Calculated properties

[r2SCAN+rVV10] one adsorbed Sn atom on an Cu(111) substrate: closest Cu separation at the energetically most favourable adsorption site = 2.58 Å, h_ad at the global-minimum site (zero at the clean surface's outermost atom) = 2.09 Å, net atomic charge from Bader analysis at the most stable site = 0.37 e, abs(m_s) of the adatom from Hirshfeld partitioning, lowest-energy adsorption site = 0.00 Bohr magnetons, hcp-site energy referenced to the fcc site = 0.038 eV
[r2SCAN+rVV10] initially bare Si0.5Ge0.5(100), with buckled dimers (p(2×2)), after adsorbing 4.9 H per nm², removal of one surface atom as SiH(g), 1.23 nm² cell (remark: not checked against measurements; an upper bound; one random arrangement of the alloy): energy cost of removal at the easiest site found, with any ligands abstracted from the surface = 6.34 eV
[r2SCAN+rVV10] polar orthorhombic (Pca21) HfO2 with La on 6.25% of the cation sites and compensating vacancies on 1.56% of the O sites, (001) film at -3% biaxial strain, one quasi-random Hf30La2O63 cell, lowest unconstrained path found for polarization reversal in 32 formula units: V/N_cation at the transition state = 32.42 Å^3, calculated VBM–CBM gap (at the transition state) = 4.14 eV
[HSE06 on r2SCAN+rVV10 geometries] iodine-doped 2H-WS2 (P63/mmc) at a doping concentration of 2.3×10²¹ cm⁻³ (6.25% of S sites), neutral dopants periodically arranged in the layered bulk, cell fixed to the undoped r2SCAN+rVV10 one, spin-orbit interaction omitted (remark: not checked against measurements; its carriers are neither clearly free nor bound): energy of the electron valley a fraction 0.25 from K toward H, referenced to the CBM, undoped host = 0.125 eV
[optB86b-vdW] a 4-layer stack of GaS in AbbA CaaC AccA CbbC stacking, sites lettered from the bottom, anions in capitals (remark: not checked against measurements; this method probably binds layers somewhat too strongly): layer-layer binding energy per vdW interface = 19.22 meV/Å²
[harmonic transition-state theory on rev-vdW-DF2] reaction HI* → H* + I* on Mo(110) precovered with 2.3 (Cp) per nm², periodic surface cell of 1.75 square nanometres (remark: this method missed its lab check on clean surfaces' barriers; any barrier to entering the layer is left out; the saddle is mainly another motion than the bond's breaking): base-10 logarithm of the reaction probability per incident gas molecule at 300 °C, if not blocked by the layer = 0.0
[r2SCAN] amorphous In-Ga-Zn oxide (In:Ga:Zn = 2:1:1), O atom (bonded to 3 In and 1 Ga; 3.37 Å from the defect) at an O vacancy with one H 2.3 Å away (charge -1; as H on metal; the missing O was bonded to 1 In, 1 Ga and 1 Zn; the metals nearest to the vacant site are Ga at 1.6 Å, In at 1.8 Å, Zn at 2.6 Å, Zn at 2.9 Å and Ga at 3.4 Å) (remark: such values missed their lab check; a learned potential made the glass; metals trap two of the electrons, and in HSE06 such forms are almost never as stable as charge +1): ¹⁷O NMR quadrupolar coupling parameter C_Q = -2.36 MHz, η_Q = 0.79
[ωB97X-D3(BJ)] gas-phase protonolysis TS for Ta(CH3)3Cl2 + HCl → Ta(CH3)2Cl3 + CH4, singlet pathway: bond-forming H···C distance = 1.52 Å, Mayer's bond order for the nascent hydrogen-carbon bond = 0.26
[r2SCAN] amorphous In-Ga-O with In:Ga = 1:5, H on metal at an O vacancy holding two H (charge 0) (remark: such values missed their lab check, which had only other elements; a learned potential made the glass; some sites include a lasting rearrangement of the glass): ²H nuclear quadrupole coupling constant C_Q (mean absolute value, 16 sites) = 0.070 MHz, min. absolute ²H QCC (C_Q, 16 sites) = 0.039 MHz, max abs(C_Q) for ²H over 16 sites = 0.101 MHz, 1σ spread in the magnitude of C_Q(²H) across 16 sites = 0.020 MHz, mean magnitude of the nuclear quadrupole coupling constant C_Q of ²H over the 5 sites bonded to 1 Ga = 0.074 MHz, mean magnitude of the nuclear quadrupole coupling constant C_Q of ²H over the 7 sites bonded to 2 Ga = 0.070 MHz
[r2SCAN on HSE06 geometries] zinc-blende GaP [F-43m], Si on P's site, charge 0, spin 1/2, about Cs symmetry, nucleus: P with 4 Ga at 2.35 to 2.38 Å, 3.84 Å from the atom with the most spin (remark: probably depends on the cell's size; sensitive to the k-mesh; the isotropic part lacks core polarization): isotropic hfcc a(³¹P) = 15.8 MHz, ³¹P dipolar HFC A_dip (A∥ = A_iso + 2A_dip) = 10.7 MHz
[LDA] ZnO in the NaCl (B1) structure containing 8.33% sodium and 8.33% indium on the metal sites, fully relaxed, single Zn40Na4In4O48 SQS (remark: not checked against measurements): a-axis lattice parameter = 4.267 Å
[B3LYP-D4/C-PCM] the second transition state in the aqueous cleavage of the Si-Si bond of SiH(OH)2-SiH3 (a cluster model of silicon) by NH2O⁻, 3 further explicit waters, etchant at 1 mol/L, associative path; at this point: Si-Si breaks: length of the Si–Si bond to the leaving group = 3.033 Å, magnitude of the imaginary wavenumber = 139 cm^-1
[r2SCAN + Boltzmann transport] AlLuSi [Cmcm] (remark: this method missed its lab check): electron-phonon resistivity at 673 K along [100] = 25.7 uOhm cm, phonon-limited electrical resistivity along b at 673 K = 63.3 uOhm cm, electrical resistivity due to phonon scattering at 673 K, current along c = 32.9 uOhm cm, direction-averaged phonon-limited resistivity at 673 K = 35.3 uOhm cm
[PBEsol on rescaled r2SCAN geometries] tungsten monocarbide (WC) [P-6m2], B interstitial, P_B2H6 = P_H2 = 1 bar, solid solution only, compounds not considered (remark: not checked against measurements): log₁₀ solubility of B (B/host atomic ratio) at 100 °C = -3.4
[r2SCAN] zincblende gallium(III) arsenide, defect pair of O replacing As and Si replacing As, charge 0, Cs symmetry, local vibrational mode: the 2nd highest of 6: mode kinetic energy fraction on the defect Si = 0.80, fraction of the mode's kinetic energy on a Ga atom 2.37 Å from the defect's Si atom (larger fraction of 2 such atoms) = 0.10, lesser of the fractional contributions to the mode kinetic energy from the 2 Ga neighbours 2.37 Å away from the Si of the defect = 0.10, angle between ⟨110⟩ and the displacement of the defect Si atom = 1 degrees
[PBEsol] amorphous SiO2 slab bearing 4.1 OH per square nanometer of surface, band of the Si-O stretch of OH bonded to Si (mixed with the bend of OH bonded to Si; motion of the slab's own bonds; the higher in wavenumber of 2 such; 2 modes per cell) at the reacting site before the step O-H* + (O)2MoCl3* → (O)3MoCl2* + HCl (earlier: MoCl5 binds at O-H and loses Cl as HCl, then the grafted group loses Cl as HCl to another O-H), slab model with a cell area of 1.5 nm² (remark: not checked against measurements; one small patch, and a learned potential made the glass): IR intensity per cell with the field normal to the surface = 130 km/mol
[PBEsol ΔSCF on HSE06 geometries] Al2O3/Al0.25Ga0.75N(0001), O atom (bonded to 3 Al at 1.73 to 1.94 Å; 1.9 Å from the defect's centre; 4.2 Å into the amorphous Al2O3 from the interface at the Ga face (0001) of Al0.25Ga0.75N) at an O vacancy (charge 0; 2.7 Å into the amorphous Al2O3 from the interface at the Ga face (0001) of Al0.25Ga0.75N) in a stack (remark: atoms' shifts narrowly missed their lab check; one small model of the interface; the glass has partly ordered; atoms move off their sites): O 1s binding energy shift relative to the average inside the defect-free amorphous Al2O3 = -0.55 eV, initial-state contribution to the O 1s core-level shift relative to the mean line position inside defect-free amorphous Al2O3 = -0.37 eV, O 1s final-state shift, referenced to the mean peak position in the interior of the pristine amorphous Al2O3 = -0.18 eV
[RPBE on rescaled rev-vdW-DF2 geometries] substitutional Pt replacing one Si atom at a depth of 5.4 Å beneath the Si-terminated C49-TiSi2(021) surface, b the longest axis and a the shortest (remark: the same calculation in rev-vdW-DF2 missed its lab check on pure metals; the real surface would probably be partly covered by its own adatoms): Pt-for-Si substitution energy vs. solid platinum and silicon = 0.28 eV
[DD-PBE0 on r2SCAN geometries] Co atom inserted into amorphous Al2SiO5, in charge state +1, E_F = (E_VBM + E_CBM)/2, averaged over the most favourable site per cell (remark: not checked against measurements; a learned potential made the glass): insertion energy relative to an isolated Co atom = -2.71 eV
[r2SCAN+rVV10] ordered Ga0.5Al0.5Sb [P-4m2], Gd replacing Al, chemically ordered alloy: Bader charge on Gd for defect charge state q = 0 = 1.53 e
[rev-vdW-DF2 on r2SCAN+rVV10 geometries] one F atom on suspended 1H-WS2 monolayer with a closest-spaced top–bottom pair of S vacancies, at the top of the permeation barrier (remark: bonds of the sheet break open): net magnetic moment = 1 Bohr magnetons, largest antiparallel local magnetic moment (magnitude, within the PAW sphere) = 0.70 Bohr magnetons, maximum atomic magnetic moment, absolute value integrated over the PAW sphere = 0.73 Bohr magnetons
[PBEsol on HSE06 geometries] monoclinic ZrO2 [P21/c], Sc on Zr's site next to Y on Zr's site, charge -1, spin 1/2, about C1 symmetry, nucleus: Zr with 7 O at 2.06 to 2.19 Å, 2.18 Å from the atom with the most spin (remark: this charge is never the stable one): quadrupolar coupling constant of ⁹¹Zr = -21.7 MHz, N↑ − N↓ in the atom's Voronoi cell = -0.013 electrons
[r2SCAN] amorphous Ga-Zn-O with Ga:Zn = 2:1, O atom (bonded to 2 Ga and 1 Zn at 1.83 to 2.05 Å), non-defective cell, melt-quench realization 8 (remark: such values missed their lab check; a learned potential made the glass; the sign means little, as η is near 1): ¹⁷O NMR quadrupolar coupling parameter C_Q = 4.75 MHz, η_Q = 0.97
[DD-r2SCAN] baddeleyite-type hafnium dioxide, defect pair of Nb replacing Hf and Si replacing Hf, net magnetization 1 μB (q = 0), 2 μB (q = -1), metastable geometry for q = 0: ΔQ (0/-1) = 1.49 amu^½ Å, maximum ionic displacement between the 0 and -1 charge states = 0.11 Å
[r2SCAN on r2SCAN+rVV10 geometries] Si44O66 model of amorphous SiOₓ with x = 1.5, one HF molecule, deepest energy well in a single cell, centered 2.51 Å from the closest atom of the undisturbed matrix, with a closest contact of 1.59 Å between H and O (remark: not checked against measurements; the glass is a bond-switching model): E(host + dissolved gas) − E(host) − E(free gas) = -0.42 eV
[G0W0@ωB97X-D3(BJ)//ωB97X-D3(BJ)] gaseous GaMe2(dmp), name: (3-dimethylaminopropyl)dimethylgallium (remark: not checked against measurements): negative of the energy of occupied level 8 relative to vacuum, counted from the highest, degenerate levels grouped = 13.3 eV, negative of the energy of occupied level 9 relative to vacuum, counted from the highest, degenerate levels grouped = 13.3 eV, negative of the energy of occupied level 10 relative to vacuum, counted from the highest, degenerate levels grouped = 13.9 eV, negative of the energy of occupied level 11 relative to vacuum, counted from the highest, degenerate levels grouped = 14.6 eV, negative of the energy of occupied level 12 relative to vacuum, counted from the highest, degenerate levels grouped = 15.2 eV, negative of the energy of occupied level 13 relative to vacuum, counted from the highest, degenerate levels grouped = 16.1 eV
[RPBE] magnesium substituted for aluminum at the symmetrical Σ11 (113)[1-10] tilt boundary in Al3Sc with the L1_2 structure, one segregated atom for every 1.11 nm² of boundary (remark: not checked against measurements): Rice-Wang change in work of separation per solute atom, solute at its most stable site on either fracture surface (negative if embrittling) = -0.42 eV
[ωB97M-V/SMD//B3LYP-D4] third transition state in the aqueous cleavage of the Si-N bond of Si(OSi(OH)3)(OH)2-NHSiH3 (a cluster model of nitride with silica on it) by HO2⁻ (keeping its O-O bond), 3 further explicit waters, etchant at 1 mol/L, associative path; at this point: Si-N breaks: WBI(Si–N_leaving) = 0.12, IAO net charge q(Si) of the central atom = 1.91 e, leaving-nitrogen IAO charge = -1.00 e
[rev-vdW-DF2] unpassivated (0001) face of hexagonal La2O3, ordered monolayer of the carboxylic acid C19H38O2 (R-COOH → RCOO* + H*, R = octadecyl, H* on a surface anion), molecular coverage 3.74 nm⁻², 2 per periodic cell (remark: this kind of calculation missed its lab check; includes a rearrangement of the surface): ML thickness (top atom of uncoated substrate to top atom of film, leaving out H) = 16.4 Å
[RPBE on rescaled rev-vdW-DF2 geometries] atomic O adlayer on the Si/Ti-terminated TiSi(210) surface, axes b < c < a, 10.3 O atoms/nm² (remark: the same calculation in rev-vdW-DF2 missed its lab check on pure metals): average O adsorption energy referenced to gaseous H2O less H2, negative if exothermic = -1.04 eV
[LAK on r2SCAN geometries] amorphous In-Zn oxide (In:Zn = 1:2), O atom (bonded to 4 Zn; 2.56 Å from the defect) at interstitial H (charge -1; as H on metal; nearest metals Zn at 1.6 Å, In at 2.2 Å, Zn at 2.4 Å, Zn at 3.1 Å and In at 3.3 Å) (remark: such values missed their lab check; a learned potential made the glass; usually not the lowest form at this charge): ¹⁷O NMR quadrupolar coupling parameter C_Q = -1.92 MHz
[HSE06 ΔSCF on r2SCAN+rVV10 geometries] amorphous Si3N4 (F: 4.3 nm⁻², NH: 4.3 nm⁻²), C atom (bonded to 3 H and Al; one of 3 alike) of intact adsorbed AlMe3, 0.86 nm⁻² coverage (remark: its lab check passed, but had no case like this; one small patch, and a learned potential made the glass; the surface is metastable, as it has a lower form): C 1s core ionization energy (relative to the vacuum level of the surface with no adsorbate, calibrated using one experimental peak) = 287.52 eV